Calculated properties

We ran PBE on a (001) surface slab of indium(I) chloride (≈9 Å thick, In → Ag substitution at the outermost In sites) and found that its ionization potential is 6.1 eV.
When the (11-20) surface of Ge3Si (P3m1) (7.9 Å film, hydrogen-capped) is calculated with HSE06, the ionization potential is 5.1 eV.
When a sheet of PbSiCTe (R3m) (2 layers) is calculated with rVV10 (remark: doubtful), the ionization potential is 4.3 eV.
When the (11-20) surface of AlYO3 (P3m1) (5.0 Å film) is calculated with HSE06@PBE, the ionization potential is 7.3 eV.
We ran PBE+D3(BJ) on the (010) surface of Al4P3As (Cm) (5.9 Å film) and found that its ionization potential is 5.5 eV.
When the (11-20) surface of InBP2 (R3m) (5.4 Å film) is calculated with PBE, the ionization potential is 4.3 eV.
When an ultrathin sheet of In₂TeSe (Cm) (1-layer-thick film) is calculated with PBE+D3(BJ) (remark: doubtful), the ionization potential is 5.6 eV.
Measurements on PbS (Fm-3m) find an ionisation energy of 5 eV (photoemission threshold). When a (001)-oriented surface of galena (lead sulfide) (t_film = 14.8 Å) is calculated with WC, the ionization potential is 4.2 eV.
When CdTe (F-43m) is measured, the ionisation energy is 5.9 eV (sum of gap and electron affinity). When a (101̄0)-oriented surface of wurtzite cadmium telluride (t_film = 12.1 Å) is calculated with PBE0@PBE, the ionization potential is 6.1 eV.
When a (001)-oriented surface of GeSiO₄ (P4̄2₁m) (t_film = 16.7 Å) is calculated with PBEsol, the ionization potential is 6.3 eV.
When a (101̄0)-oriented surface of Sc₂GaN₃ (P3̄m1) (t_film = 10.9 Å) is calculated with revTPSS, the ionization potential is 4.3 eV.
When the (010) surface of monoclinic NaOH (P21/m) (5.1 Å film) is calculated with r2SCAN+D4, the ionization potential is 4.4 eV.
When a (112̄0)-oriented surface of MgZnS₂ (R3m) (t_film = 3.9 Å) is calculated with PBE, the ionization potential is 6.4 eV.
When the (0001) surface of ScInO3 (R-3) (14.3 Å film) is calculated with LDA, the ionization potential is 6.5 eV.
When an ultrathin sheet of BiSbSeTe₂ (R3m) (1-layer-thick film) is calculated with HSE06@PBE (remark: doubtful), the ionization potential is 5.4 eV.
We ran LDA on an ultrathin sheet of Mo₂S₃Se (C2/m) (1-layer-thick film) (remark: doubtful) and found that its ionization potential is 5.6 eV.